First-principles data

A substitutional Zn impurity at the In site (Zn(In)) in InGaPSb (No. 160) (substitution level 1/7) was studied in PET-OMat-S (machine-learned potential), where its substitution energy E_sub equals -0.33 eV.

A substitutional P impurity at the Si site (P(Si)) in FeSi-type ruthenium monosilicide (No. 198) (substitution level 1/16) was studied in PBEsol, where its substitution energy E_sub equals 0.51 eV.

A substitutional W impurity at the Ti site (W(Ti)) in ZrTiH2 (No. 47) (substitution level 1/8) was studied in PBEsol, where its substitution energy E_sub equals 1.35 eV.

Bi substituting for Te in a sheet of MoSTe (1 in 12) was studied in PET-OMat-S+D3(BJ) (machine-learned potential), where its substitution energy E_sub equals 0.87 eV.